At the HSE06 level, a carbon interstitial defect in α-Al2O3 (space group R-3c) (remark: a lower state may be missing; this method missed its lab check) shows a most positive stable charge of 4 e and a lowest thermodynamically stable charge state of -2 e.

According to HSE06, the vacancy–scandium complex (V_N–Sc_Ga) in GaN (M_tot = 1 μ_B at q = 0, M_tot = 2 μ_B at q = -1) (remark: the spin is unsure; such values missed their lab check) has a relaxation energy in charge state 0, from the equilibrium geometry of charge state -1 of 0.62 eV, a Huang-Rhys parameter for charge state 0, from the relaxed geometry of charge state -1 of 18, an effective vibrational quantum ħΩ at charge 0 along the generalized coordinate Q between charge states 0 and -1 of 29 meV, a relaxation energy in charge state -1, from the equilibrium geometry of charge state 0 of 0.61 eV, a Huang-Rhys parameter for charge state -1, from the relaxed geometry of charge state 0 of 17 and an effective vibrational quantum ħΩ at charge -1 along the generalized coordinate Q between charge states 0 and -1 of 30 meV.

At the one-shot HSE06 on r²SCAN+rVV10 orbitals and geometries level, a (110)-cut slab of alpha-PbO2-type TiO2 (Pbcn) with 2 cationic layers and vacuum on both sides (indices in the a, b, c = 4.5, 5.5, 4.9 Å setting, adsorbate-free) (remark: not checked against measurements; one-shot gaps come out too wide in this compound; the k-mesh can miss a band edge) shows an electron affinity from the bulk CBM, averaged over both surfaces of 3.34 eV.

According to HSE06 on r²SCAN geometries, R3m InGaZnO4 with 25% of the In atoms replaced by B (3.1×10²¹ cm⁻³) (periodically doped crystal, Ga and Zn segregated by layer, neutral dopants in a Cs configuration, cell held at the pristine r2SCAN size and shape, no spin-orbit interaction) (remark: not checked against measurements; the host is distorted throughout the cell) has an rms electron–impurity matrix element times supercell volume at momentum transfer 1.12 Å⁻¹, 2.69 eV from the band edge of 28 eV Å³.

At the PBEsol ΔSCF on r²SCAN+rVV10 geometries level, a surface Hf atom (bonded to 6 O and H, and to C of the adsorbate; 1.5 Å below the adsorbate-free surface's top heavy atom) beside intact adsorbed Hf(NEtMe)4 on bare monoclinic HfO2(-111) (coverage 0.76 per nm²) (remark: its lab check passed, but had no case like this; its calibration, in a metal, may not carry over; less sure for a transition metal in a compound) shows a Hf 4f7/2 BE (vs. E_vac of the adsorbate-free surface, one-point calibration to experiment) of 21.18 eV.

At the r²SCAN level, an O atom (bonded to 1 In, 1 Ga and 2 Zn; 3.22 Å from the defect) at interstitial H (charge +1; as a hydroxyl; nearest metals Ga at 2.3 Å, In at 2.8 Å, In at 2.9 Å, In at 3.2 Å and In at 3.3 Å) in low-density a-InGaZnO4 model with ρ = 5.53 g·cm⁻³ (remark: such values missed their lab check; a learned potential made the glass) shows an oxygen-17 quadrupolar coupling C_Q of 1.71 MHz and a quadrupolar asymmetry parameter ηQ of 0.61.

According to LAK on r²SCAN geometries, an H atom (neighbours Zn at 1.62 Å (which has 3 O), Zn at 1.76 Å (3 O), In at 2.20 Å (5 O); nearest O at 2.49 and 2.53 Å) at interstitial H (charge -1; as H on metal; nearest metals Zn at 1.6 Å, Zn at 1.8 Å, In at 2.2 Å, Zn at 2.6 Å and Zn at 3.4 Å) in a-In-Zn-O (cation ratio In:Zn = 1:3) (remark: such values missed their lab check, which had only other elements; a learned potential made the glass; usually not the lowest form at this charge; includes a lasting rearrangement of the glass) has a ²H quadrupolar coupling constant (C_Q) of 0.065 MHz and a quadrupolar asymmetry parameter ηQ of 0.54.

At the ωB97M-V without VV10//ωB97X-D3(BJ) level, gaseous HfBr4 (name: hafnium tetrabromide) (remark: not checked against measurements) shows a mean electronic polarisability at zero frequency of 18.5 Å3.

According to ωB97M-V//ωB97X-D3(BJ), the gas-phase dissociation TiEtCl3 → TiEtCl2 + Cl (remark: not checked against measurements) has a bond dissociation energy (BDE) at 0 K of 4.07 eV.

At the harmonic transition-state theory on rev-vdW-DF2 level, the dissociation of adsorbed Ti(NH3)I4 into adsorbed Ti(NH2)I4 and H on the N/Ti-terminated TiN(100) surface (remark: this method missed its lab check on barriers) shows a log10 k_fwd (s⁻¹) at 200 °C of -3.0, a log10 k_fwd (s⁻¹) at 300 °C of -0.4, a log10 k_fwd (s⁻¹) at 400 °C of 1.5 and a log10 kb (s⁻¹ per site, unit coverages) at 300 °C of 5.6.

According to ωB97M-V/SMD//B3LYP-D4, the second transition state in the aqueous oxidation of the Si-Ge bond of SiH(SiH3)2-GeH3 (a cluster model of SiGe) by H2O2 (3 further explicit waters, etchant at 1 mol/L, multistep oxidation; at this point: Ge-O forms, Si-Ge breaks, O-O breaks and 2 H transfers) has a Si(central)–Ge(leaving) Wiberg index of 0.61, an IAO charge on the central Si atom of 0.43 e and an IAO charge on the leaving Ge of 0.06 e.

According to r²SCAN+rVV10//rev-vdW-DF2, Si2Cl6* -> SiCl2SiCl3* + Cl* on PtSi(011) with Si termination, in the b < a < c setting (remark: not checked against measurements) has a surface reaction energy ΔE, each adsorbate in its own cell of -1.79 eV.

According to binary-encounter-Bethe (BEB) theory on Hartree-Fock orbitals with an ωB97M-V threshold, gaseous BMe2(OCH2CF3) (name: dimethyl(2,2,2-trifluoroethoxy)borane) (remark: not checked against measurements) has a total electron-impact ionization cross section at 12 eV of 0.112 Å², a total electron-impact ionization cross section at 15 eV of 0.586 Å², a total electron-impact ionization cross section at 20 eV of 2.90 Å², a total electron-impact ionization cross section at 30 eV of 7.62 Å², a total electron-impact ionization cross section at 50 eV of 12.5 Å² and a total electron-impact ionization cross section at 70 eV of 14.2 Å².

According to a collision-limit estimate on PBE0-D3(BJ), the gas-phase reaction InF(OH)2 → InF(OH) + OH (remark: not checked against measurements) has an upper-bound log10 k(p→∞) at 200 °C, with k in s⁻¹ of -17.8, an upper-bound log10 k(p→∞) at 300 °C, with k in s⁻¹ of -11.5 and an upper-bound log10 k(p→∞) at 400 °C, with k in s⁻¹ of -7.1.

According to LDA on r²SCAN+rVV10 geometries, an unsupported 6-cation-layer ZrO2 (001) slab cleaved from the tetragonal P42/nmc phase (indexed with a = 3.6 Å, b = 3.6 Å, c = 5.2 Å, coverage of 2 NH3 per 26 Å² on each surface) (remark: not checked against measurements; it may have no barrier to the lower form; sensitive to the arrangement of H; only metastable) has an unsigned vacuum potential jump ΔV_vac between opposite faces of 0.00 eV.

According to B2GP-PLYP-D3(BJ)//ωB97X-D3(BJ), the gas-phase dissociative electron attachment e⁻ + Ti(NMe2)2 → Ti(NMe2) + NMe2⁻ (remark: not checked against measurements; a ground state's spin is unsure) has a thermochemical reaction threshold ΔE(0 K) of 3.16 eV.

At the RPBE level, interstitial B at the coincidence interface of Al3Sc(111) with Ta-terminated WC-type TaN(0001) (one solute atom per 0.87 nm², matched at 1:4 surface cells, rotated by 0°, TaN strained by -1.6% and -1.6%) (remark: the same calculation in r2SCAN missed its lab check; an idealized interface, with no sites tried inside the TaN; the conductor would break within itself first) shows a solute-induced change in the work of separation per solute atom in the Rice-Wang model, solute on the Al3Sc side after fracture (negative = embrittling) of 0.00 eV.

At the PBEsol + Boltzmann transport with a constant mean free path level, In3Zr (space group I4/mmm) (after r2SCAN structural relaxation) (remark: the same calculation in r2SCAN missed its lab check; so anisotropic that a polycrystal's value can lie far from the mean) shows an apparent carrier concentration from the magnitude of the mean Hall coefficient at 295 K of 4.63 ×10²² cm⁻³ and a Hall mobility μH at 295 K per nanometer of mean free path of 0.614 cm2/V·s.

At the r²SCAN ΔSCF on r²SCAN+rVV10 geometries level, a surface Mo atom (bonded to O and 10 Mo, and to Br of the adsorbate; 1.0 Å below the adsorbate-free surface's top heavy atom; one of 3 alike) beside intact adsorbed HfBr4 on (110) surface of molybdenum with a 2×1 superstructure of oxygen in threefold hollows at half-monolayer coverage (coverage = 0.89/nm2) (remark: its lab check passed, but had no case like this; partly dissociated, with a bond stretched by over 18%) shows an EB(Mo 3d5/2) (EF = 0, calibrated to one experimental line) of 228.06 eV, a ΔBE(Mo 3d5/2) vs. the substrate peak of 0.16 eV, a ΔBE_initial(Mo 3d5/2) vs. substrate peak of 0.32 eV and a relaxation contribution to the Mo 3d5/2 chemical shift with respect to the substrate peak of -0.16 eV.

At the r²SCAN level, one B atom captured by the Si monovacancy in RuSi (space group Pm-3m) (B with 4 Ru and 1 Si neighbors, incl. vacancy formation, μ_B from α-rhombohedral B, μ_Si from pure Si) (remark: not checked against measurements) shows a solution energy E_sol excluding zero-point energy of 1.58 eV.

According to RPBE//rev-vdW-DF2, bond scission in adsorbed C2H6 to give 2 CH3* on the Al/Rh-terminated surface of RhAl(110) has a transition-state energy referenced to the vapor-phase reactant of 2.95 eV.

According to harmonic transition-state theory on RPBE//rev-vdW-DF2, the reaction Al(CH3CH(CH3)O)(N(CH3)2)* → Al(CH3CH(CH3)O)* + N(CH3)2* on Al-terminated γ-TiAl(110) has a log10 k_fwd (s⁻¹) at 200 °C of 5.4, a log10 k_fwd (s⁻¹) at 300 °C of 6.9, a log10 k_fwd (s⁻¹) at 400 °C of 8.0 and a log10 kb (s⁻¹ per site, unit coverages) at 300 °C of 9.8.

According to PBE0-D3(BJ), gaseous CHCCHO has a smallest C-H internuclear separation of 1.060 Å, a r_max(C–H) of 1.10 Å, a shortest C-C bond length of 1.200 Å, a max. C-C bond length of 1.44 Å and a C-O bond length of 1.20 Å.

According to binary-encounter-Bethe (BEB) theory on Hartree-Fock orbitals with an ωB97M-V threshold, gaseous GaHI (name: hydridoiodogallium) (remark: not checked against measurements) has a total electron-impact ionization cross section at 70 eV of 8.95 Å², a total electron-impact ionization cross section at 100 eV of 8.24 Å², a total electron-impact ionization cross section at 200 eV of 6.16 Å², a total electron-impact ionization cross section at 500 eV of 3.59 Å² and a total electron-impact ionization cross section at 1000 eV of 2.21 Å².

According to transition-state theory on r²SCAN+rVV10, the reaction B2H6 → B2H6* (in which its B-H bond parts) on a-Si3N4 with 4.3 NH2/nm² and 4.3 NH/nm² (lateral cell area 1.16 nm², under 10 Pa of gas) (remark: this method missed its lab check on sticking probabilities; its edge-sharing tetrahedra may be unusually reactive; one patch of a glass that a learned potential made; other bonds change too; the slab has a lower form) has a lg(k_rev/s⁻¹), T = 250 °C of 7.0.

According to PBE0-D3(BJ)/SMD//B3LYP-D4, bond-breaking attack by aqueous OH⁻, with N(CH3)4⁺ present, on the Si–C bond of the low-k SiOCH model cluster Si(OSiH3)3–CH3 (3 additional explicit water molecules, 1 M preassociated etchant, associative pathway) (remark: this method missed its lab check) has a Gibbs free energy of activation ΔG‡ at 25 °C for the greatest climb from the reactants or any previously reached minimum of 132.9 kJ mol⁻¹ and a log₁₀(k_TST/s⁻¹) per bond (25 °C, [preassociated etchant] = 1 M) of -10.5.

At the r²SCAN+rVV10 level, benzaldehyde adsorbed on bare W(110) (0.88 intact molecules per nm²) (remark: this method missed its lab check) shows an adsorbate binding energy Eb (more negative = stronger binding) of -4.87 eV.

At the TASK on r²SCAN geometries level, β-Ga2O3:W (C2/m) with [W] = 3.2×10²¹ cm⁻³ (8.33% of the Ga sites) (charge-neutral periodic doping, site bonded to 6 oxygen atoms, cell fixed to the undoped r2SCAN lattice, dopant site symmetry m, no spin-orbit interaction) (remark: not checked against measurements) shows a theoretical mean energy of the majority-spin W d level in the gap (above the valence band edge) of 3.64 eV, a theoretical bottom of the majority-spin W d level in the gap (above the valence band edge) of 3.19 eV, a theoretical top of the majority-spin W d level in the gap (above the valence band edge) of 3.87 eV, a filling of the majority-spin W d level in the gap of 100 % and a share on W of the majority-spin W d level in the gap of 79 %.

At the PBEsol on rescaled r²SCAN geometries level, a pair of substitutional W and S atoms on the Cu sublattice of Cu (space group Fm-3m) (108-atom host supercell) (remark: the same calculation in r2SCAN missed its lab check on indium's pairs in Cu and Ag; the interaction reaches far, so further shells and periodic images may matter) shows an E_bind for the most energetically favourable geometry found (positive if bound) of 0.251 eV.

At the B2GP-PLYP-D3(BJ)//ωB97X-D3(BJ) level, the gas-phase dissociative electron attachment e⁻ + PEt → P⁻ + C2H5 (remark: not checked against measurements) shows a thermochemical reaction threshold ΔE(0 K) of 1.88 eV.

At the PBE0-D3(BJ)//ωB97X-D3(BJ) level, the gas-phase dissociative ionization e⁻ + WOF2 → WOF⁺ + F + 2 e⁻ (remark: not checked against measurements) shows a thermochemical reaction threshold ΔE(0 K) of 14.71 eV.

According to r²SCAN, Si dangling bond with two Si and one O back bonds near the Si(001)/HfO2 interface (0.6 Å deep in Si, interface 2, bottom Si(001)/HfO2 interface) (remark: one site in one model; the same calculation in HSE06 failed its lab check) has a thermodynamic charge-state transition energy (+1/0) from the top of the silicon valence band of 0.01 eV and a thermodynamic charge-state transition energy (0/-1) from the top of the silicon valence band of 0.75 eV.